hexagonal Ti2PBi in P63/mmc, neutral hydrogen interstitial defect, 32-atom simulation cell
functional: GGA-PBEsol
density of states within about 0.4 eV of the Fermi level: 0.489 states/eV per atom

rhombohedral Ti2AgAl3 in R-3m, neutral aluminum vacancy defect, 24-atom simulation cell
functional: r2SCAN meta-GGA
remark: doubtful
net spin moment of the cell: 9.307 μB
largest spin moment on one atom: 1.028 μB

orthorhombic SrZrSb2O8 in Cmmm
functional: HSE06 hybrid DFT
shear modulus (Hill average): 80.39 GPa
Young's modulus (Hill average): 208.6 GPa
Poisson's ratio (Hill average): 0.297
longitudinal speed of sound in a polycrystal: 6.959 km/s
transverse speed of sound in a polycrystal: 3.737 km/s
elastic Debye temperature: 525.3 K

rhombohedral RuCo2Ni in R3m
functional: GGA-PBEsol
net moment: 0.82 μB/atom

monoclinic Be2Zn4TeSe5 in Cm
functional: GGA-PBEsol
longitudinal speed of sound in a polycrystal: 4.559 km/s
transverse speed of sound in a polycrystal: 2.481 km/s
elastic Debye temperature: 296.6 K

triclinic RuCo4Ag3 in P1
functional: GGA-PBEsol
volume: 13.2 Å³/atom

tetragonal LaFeIrSi2 in I-4m2, calcium incorporated on the lanthanum sublattice, substitution level 1/5
functional: PET-OMAD-S (machine-learned potential)
substitution energy: 0.62 eV

cubic Hf4BC3 in Pm-3m, neutral hafnium vacancy defect (next to 6 C), 32-atom host supercell, chemical potentials taken from the elemental phases
functional: AM05
remark: doubtful: it includes the strain energy of another functional's geometry
defect formation energy: 10.05 eV

tetragonal Ca3W2N6 in I4/mmm, (101) face, 11.4 Å slab
functional: HISS+SOC
remark: doubtful: this k-mesh is coarse for a metal
electron affinity: 3.14 eV

Rh4CoAl5 in P4/mmm, (101) surface, 11.6 Å film
functional: BLYP
largest spin moment on one atom: 0.165 μB

orthorhombic HgZn4STe4 in Imm2
functional: HSE06 hybrid DFT
volume: 28.2 Å³/atom

delafossite YCuO2 in R-3m, tantalum incorporated on the yttrium sublattice, substitution level 1/7
functional: PBEsol+U
remark: doubtful: the moment doesn't fit the electron count, so bands are partly filled on this k-mesh
net spin moment of the cell: 1.075 μB
largest spin moment on one atom: 0.673 μB

cubic Sr2Rh in Fm-3m
functional: optB88-vdW
remark: doubtful: it includes the strain energy of another functional's geometry
energy of formation: -0.26 eV/atom

orthorhombic TaRh2 in Cmcm, (001) face, 9.7 Å slab
functional: vdW-DF2
remark: doubtful: it includes the strain energy of another functional's geometry
surface energy: 1.83 J/m2

6H-BaRuO3 in P63/mmc, Mn substituting for Ru (site 2 of 2), 1 in 6
functional: r2SCAN+rVV10
remark: doubtful: the cells may be in different spin or electronic states, so their differences needn't come from the stated change
density of states within about 0.4 eV of the Fermi level: 0.301 states/eV per atom

Sr4SbAsBr2 in P21/m
functional: r2SCAN meta-GGA
energy of formation: -1.82 eV/atom

tetragonal Cr4Al in I4/m, (110) face, 13.6 Å slab
functional: HSE03
remark: doubtful: it includes the strain energy of another functional's geometry
surface energy: 3.66 J/m2

monoclinic FePtCo2Mn8 in Pm
functional: r2SCAN meta-GGA
remark: doubtful
elastic Debye temperature: 290.8 K

trigonal RaCa2Sb2 in P-3m1
functional: N12
bulk modulus: 30 GPa

BaCaZnBi2 in Cmc21, (100) surface, 9.5 Å film
functional: r2SCAN meta-GGA
theoretical band gap: 0.68 eV

orthorhombic Sr2CaGa2Ge2 in Immm, (010) face, 6.9 Å slab
functional: optB88-vdW
remark: doubtful: it includes the strain energy of another functional's geometry
surface energy: 0.97 J/m2

trigonal Ga2AlP2As in P3m1, neutral aluminum vacancy defect (next to 1 As and 3 P), 36-atom simulation cell
functional: r2SCAN meta-GGA
remark: doubtful: the moment doesn't fit the electron count, so bands are partly filled on this k-mesh
net spin moment of the cell: 2.121 μB
largest spin moment on one atom: 0.274 μB

Hf2S3Te, neutral sulfur vacancy defect (site 1 of 3) in a sheet, 36-atom simulation cell
functional: BEEF-vdW
remark: doubtful
work function: 4.82 eV

hexagonal Ti5Ge3O in P63/mcm, neutral germanium vacancy defect, 36-atom simulation cell
functional: r2SCAN meta-GGA
mean outward shift of the defect site's first shell of neighbours: -0.034 Å
largest shift of a host atom: 0.113 Å